1. Pb2Hg2SeTe3 (Cm): MACE-MPA-0 (machine-learned potential) lowest optical phonon at the zone centre (negative if imaginary) 13.30 cm⁻¹
2. scheelite LuVO4, -3.6% biaxial strain in the (110) plane: DFT (r2SCAN) lattice constant c 10.61 Å, density 7.311 g/cm³, mean distance to the nearest neighbour 1.816 Å, shortest distance from V to its first shell of neighbours 1.707 Å, longest distance from V to its first shell of neighbours 1.754 Å, strain normal to the (110) plane 3.760 %; vs expt.: LuVO4 (zircon-type, I41/amd): density = 6.266 g/cm³ (single crystal, 296 K, X-ray density, single-crystal X-ray diffraction)